Simulation summary

According to transition-state theory on HSE06-D3(BJ)//r2SCAN+rVV10, the reaction O-[C3H9Si]* + ZrCl4 → O-ZrCl3* + [C3H9Si]Cl at a full inhibitor layer of (dimethylamino)trimethylsilane (bound by SiMe3(NMe2) + H* → SiC3H9* + C2H7N; 2.8 per nm²), less one molecule per cell, on amorphous SiO$_2$ with 4.1×10¹⁴ OH/cm² (1.45 nm² supercell, gas pressure 10 Pa) (remark: not checked against measurements; one patch of a glass that a learned potential made; the slab has a lower form; with estimated vibrations) has a log10 of the net rate per site in s⁻¹, ignoring competing reactions (150 °C) of -9.5, a log10 of the net rate per site in s⁻¹, ignoring competing reactions (250 °C) of -7.7 and a log10 of the net rate per site in s⁻¹, ignoring competing reactions (350 °C) of -6.5.